Computed values

[PBEsol+D3] triclinic Al3 As1 In1 P2 Sb1 (P1, No. 1): hole effective mass mh* harmonically averaged over directions = 0.231 mₑ
[LDA] trigonal scandium oxysulphide (P-3m1, No. 164): hole effective mass mh* harmonically averaged over directions = 0.682 mₑ
[vdW-DF-cx] Li4IClBr2 (I-4) (remark: doubtful): hole effective mass mh* harmonically averaged over directions = 1.931 mₑ
[r2SCAN] rhombohedral Al2 Bi2 O7 Sr1 (R32, No. 155) (remark: doubtful): hole effective mass mh* harmonically averaged over directions = 4.492 mₑ
[LDA] AlGa3TiO8 (Cm): hole effective mass mh* harmonically averaged over directions = 2.979 mₑ
[mBEEF] tetragonal potassium metagallate (I-42d, No. 122): hole effective mass mh* harmonically averaged over directions = 2.703 mₑ
[LDA] orthorhombic Al3 As1 P2 (Imm2, No. 44): hole effective mass mh* harmonically averaged over directions = 0.342 mₑ, G_VRH = 44.91 GPa, Hill-averaged Young's modulus = 114.5 GPa, νH = 0.275, hardness (Vickers, empirical estimate) = 6.781 GPa
[r2SCAN] monoclinic Cd1 O6 Sr2 Zn3 (C2, No. 5) (remark: doubtful): hole effective mass mh* harmonically averaged over directions = 1.108 mₑ
[WC] monoclinic As1 Cl3 Zn3 (Pm, No. 6): hole effective mass mh* harmonically averaged over directions = 0.288 mₑ
[TM] tetragonal Ag2 Cd1 Si1 Te4 (I-42m, No. 121): hole effective mass mh* harmonically averaged over directions = 0.176 mₑ
[r2SCAN] tetragonal As2 Hf1 Rh2 Zr1 (P-4m2, No. 115): hole effective mass mh* harmonically averaged over directions = 0.298 mₑ
[r2SCAN] tetragonal Pb1 Se2 Sr1 (P4/mmm, No. 123): hole effective mass mh* harmonically averaged over directions = 0.163 mₑ
[r2SCAN] triclinic Ag2 Bi1 Br3 Cl3 Na1 (P1, No. 1) (remark: doubtful): hole effective mass mh* harmonically averaged over directions = 1.787 mₑ
[TM] monoclinic Bi4 S5 Te1 (C2/m, No. 12) (remark: doubtful): hole effective mass mh* harmonically averaged over directions = 0.332 mₑ
[PBEsol] monoclinic Ba1 Hf1 O8 Sb2 (C2/m, No. 12) (remark: doubtful): hole effective mass mh* harmonically averaged over directions = 3.348 mₑ
[LDA] monoclinic Al1 As2 Ga2 Sb1 (Cm, No. 8): hole effective mass mh* harmonically averaged over directions = 0.106 mₑ
[r²SCAN+D3(BJ)-ATM] rhombohedral Ga2 In3 N5 (R3m, No. 160): hole effective mass mh* harmonically averaged over directions = 0.144 mₑ
[HSE06] monoclinic Br1 I1 K1 (C2/m, No. 12): hole effective mass mh* harmonically averaged over directions = 2.093 mₑ, ω_max(Γ) of the simulation cell = 178.6 cm-1, E_mix (ref. KBr2 and KI2, both C2/m) = -45.07 meV per atom
[r²SCAN+D3(BJ)-ATM] monoclinic Cd3 In3 P3 S2 Se1 (Cm, No. 8): hole effective mass mh* harmonically averaged over directions = 0.207 mₑ, ω_max(Γ) of the simulation cell = 352.6 cm-1, E_mix (ref. CdInPS and CdInPSe, both R3m) = -0.156 meV per atom
[AM05] monoclinic Br4 Ga1 I2 Mg1 Tl1 (C2, No. 5): hole effective mass mh* harmonically averaged over directions = 0.855 mₑ
[mTASK] orthorhombic Ge2 Mg1 S2 Se1 (Immm, No. 71): hole effective mass mh* harmonically averaged over directions = 0.214 mₑ
[TASK] Ag2GaBO4 (I-4) (remark: doubtful): hole effective mass mh* harmonically averaged over directions = 3.116 mₑ
[r2SCAN] ZrSn5N8 (R-3m) (remark: doubtful): hole effective mass mh* harmonically averaged over directions = 1.233 mₑ
[r2SCAN] tetragonal H2 Lu1 O2 Y1 (P-4m2, No. 115): hole effective mass mh* harmonically averaged over directions = 1.596 mₑ
[r²SCAN+rVV10] rhombohedral Ge1 P1 Rb1 (R3m, No. 160): hole effective mass mh* harmonically averaged over directions = 0.313 mₑ
[r2SCAN] CsCdTlCl6 (P312) (remark: doubtful): hole effective mass mh* harmonically averaged over directions = 8.524 mₑ
[BLYP] CsK2InCl6 (R-3) (remark: doubtful): hole effective mass mh* harmonically averaged over directions = 4.996 mₑ
[HSE06] RbNaO (R-3m) (remark: doubtful): hole effective mass mh* harmonically averaged over directions = 8.955 mₑ
[SG4] rhombohedral Ba1 I6 Rb2 Sn1 (R3, No. 146) (remark: doubtful): hole effective mass mh* harmonically averaged over directions = 1.222 mₑ
[LDA] rhombohedral Ag3 Cs3 P2 (R-3m, No. 166): hole effective mass mh* harmonically averaged over directions = 0.933 mₑ
[revTPSS] trigonal S2 Se1 Sr3 (P-3m1, No. 164): hole effective mass mh* harmonically averaged over directions = 0.550 mₑ
[MVS] cubic Cs1 O1 Rb1 (F-43m, No. 216): hole effective mass mh* harmonically averaged over directions = 2.842 mₑ, median optical excitation energy = 6.931 eV